Calculated properties

vacancy-ordered double perovskite PdCs$_2$I$_6$ by HSE06 hybrid DFT -> calculated least direct gap 0.74 eV
TlAgPb2F6 [P-3m1] by DFT (PBEsol) -> energy of formation -1.82 eV/atom
MnCaSi [Pnma] by r2SCAN meta-GGA -> net moment 0.00 μB/atom
BaLiSb [P6$_3$/mmc] by r2SCAN meta-GGA -> net moment 0.00 μB/atom
AgTlAsTe$_2$ [P2$_1$/c] by r²SCAN+rVV10 -> shear modulus 10 GPa, Young's modulus 26 GPa
Ti2Ru4GaAs [P4/mmm] by r2SCAN meta-GGA -> volume 13.8 Å³/atom
AlCaSiH [P3m1] by QSGW with the vertex -> band gap by QSGW with the vertex 1.18 eV, least direct gap by QSGW with the vertex 1.80 eV
RbCsSe$_3$ [Cmc2$_1$] by r2SCAN meta-GGA -> density 4.13 g/cm³, energy above competing phases -4 meV/atom, cohesive energy 2.78 eV/atom